Computed values

SiC (Ama2, no. 40), (100) face, slab thickness = 8.6 Å by optB86b-vdW → electron affinity (EA) 5.1 eV [measured: SiC (4H, P63mc): electron affinity = 3.2 eV]